With HSE06 hybrid DFT, we obtain for the (11-20) surface of CsBr3 in R-3m (16.0 Å film) a theoretical min. direct gap of 3.164 eV. With HSE06 hybrid DFT, we obtain for the (010) surface of Cs2Cd2SnTe4 in C2/m (4.6 Å film) a theoretical min. direct gap of 2.120 eV. Calculations on KNO₂ in P2₁/c with HSE06 hybrid DFT yield a theoretical min. direct gap of 4.711 eV. Calculations on ScIn₂N₃ in P3̄m1 with HISS yield a theoretical min. direct gap of 2.991 eV and a hole conductivity effective mass (directional harmonic mean) of 0.415 m_e.